Q: What does BEEF-vdW on rev-vdW-DF2 geometries give for an ordered monolayer of the phosphonic acid C18H39O3P (R-PO(OH)2 → RPO3H* + H*, R = octadecyl, H* on a surface anion) on uncoated hexagonal La2O3 (0001) (remark: this kind of calculation missed its lab check; at one density or more, protons moved, so the layer isn't quite the equation's product; at one density or more, includes a rearrangement of the surface)?
A: The grafting density σ with minimum energy per molecule (σ = 2.99, 3.74 or 4.99) is 2.99 molecules/nm².

Q: What does r²SCAN give for a vacancy of O next to interstitial H in cubic Y2O3 (space group Ia-3) (charge -1, C1 symmetry, local vibrational mode: the 3rd highest of 3)?
A: The harmonic frequency ω is 1021 1/cm and the harmonic vibrational frequency of the deuterated defect (H → D) is 741 1/cm.

Task: estimate the HSE06 on r2SCAN geometries result for an O atom (bonded to 2 In and 1 Ga; 2.32 Å from the defect) at interstitial H (charge -1; as H on metal; nearest metals Ga at 1.7 Å, Zn at 1.7 Å, Ga at 2.4 Å, In at 2.9 Å and In at 2.9 Å) in amorphous In-Ga-Zn-O (In:Ga:Zn = 3:2:1) (remark: such values missed their lab check; a learned potential made the glass; usually not the lowest form at this charge).
Answer: ¹⁷O quadrupole coupling constant (C_Q) 5.86 MHz

Q: What does HSE give for a fluorine–vacancy defect pair (F_N–V_Ga) in alpha-gallium mononitride (minimum-energy configuration at every charge state) (remark: the spin is unsure; not checked against measurements)?
A: The lowest principal value of the elastic dipole tensor for q = +1, EF = E_VBM (positive = expansive) is 4.8 eV, the intermediate principal double-force moment of the defect (elastic dipole, positive = expansive), charge +1, Fermi level at the top of the valence band is 7.3 eV and the highest elastic dipole principal value for the defect with charge +1, Fermi level at the top of the valence band (expansion positive) is 10.0 eV.

Q: What does HSE06 ΔSCF give for a Si atom (bonded to 1 O at 1.68 Å, 1 Ge at 2.41 Å and 2 Si at 2.41 to 2.58 Å; 1.4 Å from the defect's centre; 0.4 Å into the Si0.5Ge0.5 from the interface) at an O vacancy (charge 0; 0.7 Å into the amorphous SiO2 from the interface) in a stack of SiO2 on Si0.5Ge0.5(001) biaxially strained to the Si lattice constant (remark: atoms' shifts narrowly missed their lab check; one small model of the interface; the alloy is an ordered stand-in; the frozen core made Si's shifts 12% too large in test molecules)?
A: The Si 2p core-level shift relative to the mean binding energy inside defect-free Si0.5Ge0.5 is 1.60 eV.

Q: What does harmonic transition-state theory on optB88-vdW//rev-vdW-DF2 give for the reaction HCOOH* + F* → HCOO* + HF* on Ir(211) precovered with 12.8 F per nm² (supercell area of 1.09 nm²) (remark: the same calculation in rev-vdW-DF2 missed its lab check on clean surfaces' barriers; the layer rearranges into a higher form than its reference, and a lower one may exist; an adsorbed state may be short-lived)?
A: The 300 °C reverse rate constant per site at unit coverages, log10(k/s⁻¹) is 7.4.

Q: What does r²SCAN give for zirconium trialuminide (space group I4/mmm, No. 139) (D0₂₃, sheared on (001) toward [110] under pure shear stress, all other stresses relaxed)?
A: The ΔV/V0 at shear strain γ = 1.4% is 0.0 %, the ΔV/V0 at shear strain γ = 3.5% is 0.1 %, the ΔV/V0 at shear strain γ = 7% is 0.5 %, the ΔV/V0 at shear strain γ = 10.5% is 1.0 %, the ΔV/V0 at shear strain γ = 14% is 1.7 % and the ΔV/V0 at shear strain γ = 17.5% is 2.7 %.

Q: What does ωB97M-V/SMD//B3LYP-D4 give for the aqueous Si(OSiH3)F2-OSiH3 + HF2⁻ reaction (Si–O cleavage, SiO2 cluster model) (cluster-continuum, 1 added explicit waters, etchant at 1 M, addition–elimination via an adduct) (remark: this method missed its lab check; with so few waters the separated reactants lie too high, so the etchant seems too reactive)?
A: The ΔGPC relative to isolated reactants (T = 25 °C) is -13.9 kJ mol⁻¹.

Task: estimate the RPBE//r2SCAN+rVV10 result for a neutral N atom on Ge's site in unpassivated Ge(111)-2×2 surface with germanium adatoms (1.66 nm² supercell) (remark: r2SCAN+rVV10 missed its lab check; may include the trapping of the dopant's carrier).
Answer: energy change on moving the atom from the sixth atomic layer to a threefold top-layer site, negative if favourable -1.44 eV and E(layer 3) − E(layer 6) -0.79 eV

Q: What does rev-vdW-DF2 give for the band of the rock of CH3 bonded to N (mixed with the N-C stretch of CH2 bonded to C and N; rock of CH3 bonded to C; the higher in wavenumber of 2 such; 3 modes per cell) at the reacting site after the step O-H* + Hf(NEtMe)4 → O-Hf(NEtMe)3* + HNEtMe on Ge(100)-(2×1), with one OH and one H on each dimer, and every OH on the same side of the row (1.3 nm² cell) (remark: the product may have lower forms)?
A: The intensity-weighted mean harmonic frequency is 1209 1/cm.

Task: estimate the r²SCAN result for an O atom (bonded to 3 In and 1 Zn; 3.20 Å from the defect) at interstitial H (charge -1; as a hydroxyl; nearest metals In at 2.4 Å, Zn at 2.5 Å, Zn at 2.5 Å, In at 2.6 Å and Zn at 3.4 Å) in amorphous In-Zn oxide (In:Zn = 1:2) (remark: such values missed their lab check; a learned potential made the glass; it may ionize in a larger cell; metals trap two of the electrons, and in HSE06 such forms are almost never as stable as charge +1).
Answer: ¹⁷O quadrupole coupling constant (C_Q) 3.13 MHz and η (EFG) 0.39

Task: estimate the HSE result for an added F atom (bonded to 1 Si at 1.57 Å; 1.5 Å into the amorphous SiO2 from the interface) at an O vacancy with added 2 F (charge 0; 0.1 Å into the amorphous SiO2 from the interface) in a stack of HfO2 (monoclinic, (001) orientation) on SiO2 (amorphous) (remark: one small model of the interface; atoms move off their sites).
Answer: IAO atomic charge of fluorine in the electronic ground state -0.53 e

Task: estimate the r2SCAN-D4//ωB97X-D3(BJ) result for the reactant complex of the gas-phase reaction MoCp2 + Si(OH)(CH3)(OSiH3)2 → MoH(OSi(CH3)(OSiH3)2)Cp2 (triplet; second reactant: a molecular model of a silanol beside a methyl; surface modeled: a low-k organosilicate) (remark: not checked against measurements).
Answer: ΔH_298 with respect to the isolated reactants -41.9 kJ mol⁻¹

Q: What does r2SCAN ΔSCF on r2SCAN+rVV10 geometries give for a surface N atom (bonded to 5 Ti, and to Al of the adsorbate; level with the adsorbate-free surface's top heavy atom) beside the adsorbed product of the step AlEt3 → AlEt2* + Et* on clean TiN(100) (at a coverage of 0.86/nm²) (remark: its lab check passed, but had no case like this; the product may have lower forms)?
A: The N 1s binding energy (referenced to the Fermi level, calibrated to one measured line) is 397.17 eV, the binding energy offset of the nitrogen 1s photoemission peak from the substrate's own peak is -0.05 eV, the initial-state contribution to the N 1s core-level shift relative to the substrate peak is -0.10 eV and the final-state contribution to the N 1s core-level shift relative to the substrate peak is 0.05 eV.

Task: estimate the HSE result for As on Zn's site in MgZnSe2 (space group P-4m2) (an ordered alloy) (remark: the host's gap may be too narrow).
Answer: (+2/+1) double donor level above the valence band 0.31 eV, (+2/+1) double donor level below the conduction band 2.64 eV, (+1/0) donor level above the valence band 1.89 eV, (+1/0) donor level below the conduction band 1.05 eV, (0/-1) acceptor level above the valence band 2.35 eV and (0/-1) acceptor level below the conduction band 0.59 eV

Task: estimate the harmonic transition-state theory on rev-vdW-DF2 result for the reaction Rh(MeCp)(chd)* → Rh(MeCp)* + chd* on Rh(111) precovered with 7.6 CO per nm² (1.57 nm² cell, chd: 1,3-cyclohexadiene) (remark: this method missed its lab check on clean surfaces' barriers; the barrier may be too high, as the path starts above the reactants' lowest state; any barrier to entering the layer is left out; may be too fast, as any rise to the separated fragments isn't counted).
Answer: log10 of the reactive uptake coefficient at 300 °C, excluding site blocking by the layer 0.0

Q: What does rev-vdW-DF2 give for Ni(PF3)4 on Al/Ni-terminated NiAl(110) with 7.3 preadsorbed CH3 per nm² (supercell area of 1.64 nm²)?
A: The d_max(Ni-P) within the adsorbate is 2.10 Å and the d_max(F-P) within the adsorbate is 1.59 Å.

Task: estimate the HSE06 on r2SCAN geometries result for a Ga atom (bonded to 4 O; 3.93 Å from the defect) at an O vacancy (charge 0; the missing O was bonded to 2 Ga and 1 Zn; nearest metals Ga at 0.9 Å, Ga at 2.0 Å, Zn at 2.2 Å, Zn at 2.9 Å and Ga at 3.2 Å) in amorphous In-Ga-Zn oxide (In:Ga:Zn = 2:3:1) (remark: such values missed their lab check; a learned potential made the glass; includes a lasting rearrangement of the glass).
Answer: ⁷¹Ga quadrupole coupling C_Q (eQV_zz/h) 13.7 MHz

Q: What does PBE0-D3(BJ)/SMD//B3LYP-D4 give for aqueous Ti-O scission with H2O2 as the etching species (no O-O cleavage, Ti(OH)2F-OTi(OH)3 cluster for TiO2) (1 M etchant, 3 more waters treated explicitly, bond from the metal to the incoming group forms first) (remark: this method missed its lab check; the change with temperature is unreliable; the metal has fewer neighbors than in many solids, so may react far more easily than its film; the metal may hold too few waters; ωB97M-V's barriers on metals are below measured ones; forms with a further bridge, which can be much lower, were left out)?
A: The base-10 logarithm of the per-bond Eyring rate in s⁻¹ at 80 °C and an etchant concentration of 1 mol L⁻¹ is 6.9.

Task: estimate the HSE06-D3(BJ)//r2SCAN+rVV10 result for the reaction Co* + 2 Cl* + 2 Hacac(g) → Co(acac)2(g) + 2 HCl(g) at the added Co atom (originally bonded to 4 Cl) on CoCl2(10-14) plus one CoCl2 unit (1.49 nm² supercell) (remark: r2SCAN+rVV10 missed its lab check on which materials etch; another spin state is close in energy).
Answer: energy change of the overall reaction per etched atom 0.97 eV

Q: What does r2SCAN-D4//ωB97X-D3(BJ) give for the gas-phase reaction Cu[MeC(NMe)2] + Cl → Cu(CH3NC(CH3)NCH2) + HCl (Me-amd: N,N'-dimethylacetamidinate) (remark: the same calculation in ωB97M-V missed its lab check on transition metals' reaction enthalpies)?
A: The enthalpy of reaction at 298 K is -138.8 kJ mol⁻¹.

Task: estimate the r2SCAN+rVV10 result for the band of the N-H stretch of hydrogen-bonded NH2 bonded to Hf and Si (one mode per cell) at the reacting site before the step N-HfCl3* + N2H4 → N-HfCl2(NHNH2)* + HCl (earlier: HfCl4 binds at N-H and loses Cl as HCl) on β-Si3N4(0001) surface terminated with 6.0 NH2 and 6.0 NH per nm² (1.5 nm² surface cell).
Answer: mean length of the bonds involved in the stretch 1.026 Å, longitudinal Cartesian force constant between the bonded atoms 36.2 eV/Å² and H···Cl hydrogen bond distance 2.21 Å

Task: estimate the r²SCAN result for an O atom (bonded to 2 Ga and 1 Zn; 2.28 Å from the defect) at an O vacancy with one H 2.0 Å away (charge -1; as H on metal; the missing O was bonded to 3 Ga; the metals nearest to the vacant site are Ga at 1.2 Å, Ga at 1.5 Å, Ga at 2.9 Å, Ga at 3.3 Å and Ga at 3.5 Å) in Ga-Zn-O in the amorphous phase (Ga:Zn at. ratio 5:1) (remark: not checked against measurements; a learned potential made the glass; metals trap two of the electrons; includes a lasting rearrangement of the glass; without the cell's charged background, about 0.2 eV higher per unit of positive charge; with the core hole its sign may differ).
Answer: initial-state O 1s core-level shift (CLS) from the mean O binding energy in the defect-free film -0.15 eV and initial-state O 1s core-level shift (CLS) from the same atom's binding energy in the pristine structure 0.15 eV

Task: estimate the optB88-vdW//rev-vdW-DF2 result for the reaction MoO2(acac)2* → MoO2(CH3C(O)CHC(CH2)O)(acac)* + H* on Mo(321) precovered with 1.2 acac per nm² (1.67 nm² cell, acac: acetylacetonate) (remark: the same calculation in rev-vdW-DF2 missed its lab check on clean surfaces' barriers).
Answer: intrinsic activation energy of the surface step, from the adsorbed reactant 0.55 eV and apparent activation energy relative to the gas-phase reactant -5.56 eV

Task: estimate the r²SCAN result for an In atom (bonded to 5 O and 1 H; to 6 O without the defect; 2.27 Å from the defect) at an O vacancy holding one H (charge +1; as H on metal; the missing O was bonded to 4 In; nearest metals In at 1.9 Å, In at 2.4 Å, In at 2.4 Å, In at 2.8 Å and Zn at 3.5 Å) in In-Zn-O in the amorphous phase (In:Zn at. ratio 2:1) (remark: not checked against measurements; a learned potential made the glass; without the cell's charged background, about 0.2 eV higher per unit of positive charge; with the core hole its sign may differ).
Answer: initial-state In 1s core-level shift (CLS) from the mean In binding energy in the defect-free film 0.08 eV and initial-state In 1s core-level shift (CLS) from the same atom's binding energy in the pristine structure 0.27 eV

Task: estimate the r2SCAN-D4/SMD//B3LYP-D4 result for the aqueous cleavage of the Ge-O bond of Ge(GeH3)3-OH (a cluster model of germanium) by HF2⁻ (associative attack at 1 molar etchant, with 3 more water molecules included explicitly) (remark: this method missed its lab check; no saddle was found, so a constrained structure stands in for it).
Answer: ΔG(separated reactants → Ge-O cleavage TS3) at 25 °C 26.1 kJ mol⁻¹

Task: estimate the DD-PBE0 on HSE06 geometries result for a nitrogen–nitrogen defect pair (N_O–N_O) in ordered Hf0.5Zr0.5O2 (space group Pc, No. 7) (polar orthorhombic phase, Hf and Zr in alternate (001) planes, charge +3, spin 1/2, on the O site with 2 Hf and 1 Zr at a mean 2.11 Å and the O site with 2 Hf and 2 Zr at a mean 2.19 Å, about C1 symmetry, nucleus: O with 2 Zr at 1.97 to 2.15 Å and 1 Hf at 2.09 Å, 3.07 Å from the atom with the most spin).
Answer: isotropic ¹⁷O HFCC -1.81 MHz, A_dip(¹⁷O) (A∥ = A_iso + 2A_dip) -4.04 MHz and Voronoi spin population of the atom 0.026 electrons

Q: What does G0W0@ωB97X-D3(BJ)//ωB97X-D3(BJ) give for gaseous AsEt3 (name: triethylarsine)?
A: The binding energy of occupied level 1, counted from the highest, with levels of like energy grouped is 8.5 eV, the binding energy of occupied level 2, counted from the highest, with levels of like energy grouped is 10.3 eV, the binding energy of occupied level 3, counted from the highest, with levels of like energy grouped is 12.4 eV, the binding energy of occupied level 4, counted from the highest, with levels of like energy grouped is 12.9 eV, the binding energy of occupied level 5, counted from the highest, with levels of like energy grouped is 13.0 eV and the binding energy of occupied level 6, counted from the highest, with levels of like energy grouped is 13.9 eV.

Q: What does r2SCAN ΔSCF on r2SCAN+rVV10 geometries give for an F atom (bonded to W, and to 2 Hf of the surface; one of 2 alike) of intact adsorbed WF6 on bare m-HfO2(001) surface (at a coverage of 0.95/nm²) (remark: its lab check passed, but had no case like this; the surface is metastable, as it has a lower form; at best metastable, as a reacted form is lower; a bond of the surface opens)?
A: The F 1s binding energy (referenced to the vacuum level of the adsorbate-free surface, calibrated to one measured line) is 691.98 eV.

Task: estimate the r²SCAN result for GaN (P63mc) with P on 2.78% of the N sites (1.2×10²¹ cm⁻³) (periodic array of neutral dopants, at the undoped r2SCAN lattice, site symmetry 3m) (remark: not checked against measurements).
Answer: mean bond distance between the phosphorus atom and its first neighbours 2.187 Å, shortest P nearest-neighbor distance 2.182 Å, length of the longest bond between phosphorus and its nearest neighbours 2.203 Å, magnitude of the P off-centring from the lattice site 0.03 Å and mean NN distance dNN of the replaced atom (undoped host) 1.948 Å

Q: What does GGA-PBEsol give for random substitution of aluminum by magnesium in copper dialuminide (space group I4/mcm, No. 140) (Al-site fraction 9%, overall site fraction 6.2/100)?
A: The minimum interatomic distance r_min for Mg-Mg pairs is 2.88 Å, the closest Mg···Cu contact is 2.58 Å, the closest Mg···Al contact is 2.83 Å, the minimum interatomic distance r_min for Cu-Cu pairs is 2.38 Å, the closest Cu···Al contact is 2.47 Å and the minimum interatomic distance r_min for Al-Al pairs is 2.68 Å.

Q: What does ωB97M-V/SMD//B3LYP-D4 give for the first transition state in the aqueous oxidation of the Si-Si bond of SiHF-Si on an edge of a ten-atom cage cut from silicon and capped with H, as on a (100) face (a cluster model of silicon) by ClO⁻ (3 further explicit waters, etchant at 1 mol/L, multistep oxidation; at this point: Si-O forms)?
A: The Wiberg bond index of the Si–Si bond to the leaving group is 0.96, the q_IAO(central Si) is 0.76 e, the IAO partial charge of the leaving silicon atom is 0.01 e and the WBI of the forming Si–O bond is 0.10.